DFT results

tantalum indium nitride Ta9In3N4 (P63/mcm); r²SCAN; incompressibility: 203 GPa
lithium cadmium aluminum telluride LiCd2AlTe4 (Pmn21); r2SCAN+rVV10; incompressibility: 35 GPa
CuZnAlTe3 (Cm); r2SCAN+rVV10; incompressibility: 56 GPa
hafnium vanadium oxide HfV15O40 (I4); r2SCAN+U; incompressibility: 33 GPa
Cd15Zn16HfSiTe31 (Cm); r²SCAN; incompressibility: 42 GPa
calcium tantalum fluoride CaTa2F12 (P21); r2SCAN+rVV10; incompressibility: 17 GPa
half-Heusler ScNiSb; r²SCAN; incompressibility: 113 GPa
TlFe(CO3)(TeO3) (P1); r2SCAN+U+rVV10; incompressibility: 37 GPa
strontium aluminum silicide SrAl3Si (P4/nmm); r²SCAN; incompressibility: 61 GPa
Bi3SnTa3WO16 (P-1); r²SCAN; incompressibility: 101 GPa
TiVO4(OH) (P-1); r2SCAN+U+rVV10; incompressibility: 124 GPa
rhenium gold aluminum silicide ReAu3AlSi (P21/m); r²SCAN; incompressibility: 171 GPa